crystal  space group  system  functional  remark  result
trigonal Ni5As4Te2  P-3m1, No. 164  -  r2SCAN meta-GGA  -  density 7.43 g/cm³; energy above competing phases 13 meV/atom; cohesive energy 3.84 eV/atom; states at Fermi level 0.58 per eV per atom
ordered spinel Li2MgMn3O8  -  -  r2SCAN meta-GGA  -  volume 10 Å³/atom
TlCaPb2SnV3O12  P-1  -  HSE06 hybrid DFT  -  theoretical least direct gap 3.92 eV; density 5.18 g/cm³; energy above competing phases 38 meV/atom
Na2NdPd2  P4/mbm  -  r2SCAN meta-GGA  -  density 5.51 g/cm³; energy above competing phases 339 meV/atom; states at Fermi level 0.42 per eV per atom
monoclinic Os3As2S4  P21, No. 4  -  r2SCAN meta-GGA  -  volume 16 Å³/atom
monoclinic lithium copper gallium oxide LiCuGa2O4  Pc, No. 7  treated as non-magnetic  HSE06 hybrid DFT  -  formation energy -1.7 eV/atom
hexagonal vanadium technetium silicide VTcSi4(11-21) surface  P6422, No. 181  -  r2SCAN meta-GGA  may be polar  surface energy 2.1 J/m2
trigonal GaTeI  P3m1, No. 156  -  r²SCAN+D4  -  volume 35 Å³/atom